Calculated properties

Sc$_2$InGaO$_6$ in P1, P1 order with 50% unlike pairs by DFT (PBE) (remark: doubtful: the cells may differ in a second way, such as a distortion that only some of them made, so their differences needn't come from the stated change) => ΔE relative to the Cm ordered structure (29% unlike pairs) -3.073 meV atom⁻¹